Simulation summary

| compound | symmetry | system | theory | remark | result |
|---|---|---|---|---|---|
| a-Zr2Al2O7 | - | one H2O molecule, site of lowest insertion energy in one supercell, nearest atom of the unperturbed glass 1.93 Å from its center, tightest contact H–O 1.76 Å | rev-vdW-DF2 on r2SCAN+rVV10 geometries | not checked against measurements; a learned potential made the glass; for the intact gas, which may also react with the glass | solution energy (relative to the free gas, negative if bound) 0.21 eV |
| trigonal Ta2N | P-31m | H at a vacancy trap on the Ta sublattice, H adjacent to 3 Ta and 1 N, including the cost of creating the Ta vacancy, relative to gas-phase H2 and pure tantalum | PBEsol on rescaled r2SCAN geometries | not checked against measurements | E_sol (no ZPE) 2.18 eV; heat of solution with the ZPE correction calculated in r2SCAN 2.26 eV |
| densified SiO2 glass | - | one H2O molecule, site of lowest insertion energy in one supercell, nearest atom of the unperturbed glass 1.6 Å from its center, tightest contact H–O 1.64 Å | rev-vdW-DF2 on r2SCAN+rVV10 geometries | not checked against measurements; the glass is a bond-switching model | solution energy (relative to the free gas, negative if bound) -0.55 eV |
| Mg_i in amorphous Si2N2O | - | charge +2, Fermi level at the gap centre, ⟨lowest-energy site⟩ averaged over the simulation cells | HSE06 on r2SCAN geometries | not checked against measurements; a learned potential made the glass; the guest binds to a flaw of the glass in some cells | insertion energy relative to an isolated Mg atom -1.73 eV |
| hexagonal Ru | P63/mmc | one boron atom captured by a single vacancy, B with 8 Ru neighbors, incl. vacancy formation, μ_B from α-rhombohedral B | r2SCAN+rVV10 on rescaled r2SCAN geometries | not checked against measurements | E_sol (no ZPE) 2.05 eV |
| organosilica glass (SiCOH) with Si:CH3 = 3:1 (model composition Si30C10O55H30) | - | one Ne atom, site of lowest insertion energy in one supercell, nearest atom of the unperturbed glass 2.84 Å from its center, tightest contact Ne–H 2.84 Å | r2SCAN on r2SCAN+rVV10 geometries | not checked against measurements; the glass is a bond-switching model | solution energy (relative to the free gas, negative if bound) -0.06 eV |
| cubic CoSi | P213 | C at an interstitial site (C_i), energetically most favorable site, C supplied by CH4 precursor, H2 given off | PBEsol on rescaled r2SCAN geometries | not checked against measurements | E_sol (no ZPE) 5.48 eV; heat of solution with the ZPE correction calculated in r2SCAN 4.95 eV |
| an extra Al atom in amorphous Ir45Ta55 | - | relaxed from the largest voids, mean over sites | DFT-r2SCAN | not checked against measurements; a learned potential made the glass | solution energy referenced to bulk Al -0.54 eV; solution energy at the transition state of the lowest-barrier hop (bulk Al reference) 0.96 eV |
| amorphous sp²-BN | - | one HCl molecule, site of lowest insertion energy in one supercell, nearest atom of the unperturbed glass 2.97 Å from its center, tightest contact H–N 2.17 Å | PBE0-D3(BJ) on r2SCAN+rVV10 geometries | not checked against measurements; the glass is a bond-switching model; for the intact gas, which may also react with the glass | solution energy (relative to the free gas, negative if bound) -0.37 eV |
| cubic TaC | Fm-3m | Pt substituting for Ta (Pt_Ta) | PBEsol on r2SCAN geometries | not checked against measurements | E_sol(Pt), μ_Pt = E_bulk(Pt), μ_Ta = E_bulk(Ta) 5.39 eV |
| cubic AlCo | Pm-3m | Cl at a vacancy trap on the Co sublattice, Cl coordination: 8 Al + 5 Co, incl. E_f of the Co vacancy, μ_Cl from Cl2(g), μ_Co from elemental Co | DFT-r2SCAN | not checked against measurements; run without spin, though r2SCAN would give the crystal moments | E_sol (no ZPE) 4.82 eV; dissolution energy including zero-point vibrational energy 4.84 eV |
| an extra Ir atom in amorphous Ta2N | - | relaxed from the largest voids, mean over sites | RPBE on r2SCAN geometries | not checked against measurements; a learned potential made the glass | solution energy referenced to bulk Ir -0.59 eV |
| Cu_i in amorphous Si2N2O | - | charge +2, Fermi level at the gap centre, ⟨lowest-energy site⟩ averaged over the simulation cells | PBEsol on r2SCAN geometries | not checked against measurements; a learned potential made the glass; the guest binds to a flaw of the glass in some cells; the glass settled further in some cells | solution energy referenced to bulk Cu 3.91 eV; insertion energy relative to an isolated Cu atom -0.16 eV |
| a-SiBCN (8 at.% H, Si28B24N54C8H10 supercell) | - | one NH3 molecule, site of lowest insertion energy in one supercell, nearest atom of the unperturbed glass 1.95 Å from its center, tightest contact N–B 1.61 Å | r2SCAN on r2SCAN+rVV10 geometries | not checked against measurements; the glass is a bond-switching model; for the intact gas, which may also react with the glass | solution energy (relative to the free gas, negative if bound) -0.77 eV |
| Ru_i in amorphous Si2N2O | - | charge -1, Fermi level at the gap centre, ⟨lowest-energy site⟩ averaged over the simulation cells | HSE06 on r2SCAN geometries | not checked against measurements; a learned potential made the glass; the guest binds to a flaw of the glass in some cells; the glass settled further in some cells | insertion energy relative to an isolated Ru atom -2.91 eV |
| Zr | P63/mmc | interstitial O, most stable site, O next to 6 Zr, O taken from O2 gas | r2SCAN+rVV10 on rescaled r2SCAN geometries | the same calculation in r2SCAN missed its lab check on heats of solution | E_sol (no ZPE) -6.17 eV; heat of solution with the ZPE correction calculated in r2SCAN -6.15 eV |